With LDA, we obtain for GaBP2 (space group P-6m2) (remark: without LO-TO splitting) a top zone-centre optical mode of 634 1/cm.